| formula | space group | case | functional | remark | result |
|---|---|---|---|---|---|
| C10H10I4N2Zn | P21/c | - | HSE06+D3(BJ) | doubtful: the cell isn't fully relaxed | volume per atom 15.5 Å³/atom |
| Sc3NiZn2 | P4/mmm | - | PET-OMat-S (machine-learned potential) | - | ΔEf -0.42 eV per atom |
| TaTlF6 | R-3, no. 148 | - | PBEsol | doubtful | direction-averaged hole mass mh (harmonic mean) 1.171 mₑ |
| Fe5Co | Amm2, no. 38 | +2.4% axial strain in the [100] direction | HSE06 | - | density of states within about 0.2 eV of the Fermi energy 0.418 states/eV per atom; spin polarization near EF -51.39 %; maximum local spin moment 2.948 Bohr magnetons |